Calculated properties

When monoclinic SiSe<sub>2</sub> (space group P2<sub>1</sub>/c, No. 14) (scheme: MBD, parts: layers) is calculated with HSE06 without dispersion (on r2SCAN+rVV10's structures), the exfoliation energy in HSE06 without a dispersion term is -1.6 meV/Å². When trigonal Ca<sub>9</sub>Ge<sub>3</sub>O<sub>2</sub> (space group P-3m1, No. 164) is calculated with the study of doping limits (r2SCAN, against HSE06's band edges), the p-type doping limit above the valence-band top is -0.20 eV. We ran band alignment (HSE06, as a correction to r2SCAN+rVV10) on a (001) slab of scheelite-type KTcO<sub>4</sub> (remark: about 1.1 eV more on a face of like energy) and found that its barrier for electrons from rutile TiO2 by HSE06 at the most stable face is 0.96 eV. When B20 CrGe (space group P2<sub>1</sub>3, No. 198) is calculated with DFT-PBEsol, the density is 7.97 g/cm³, the energy above competing phases is 65 meV/atom and the states at Fermi level is 0.97 per eV per atom.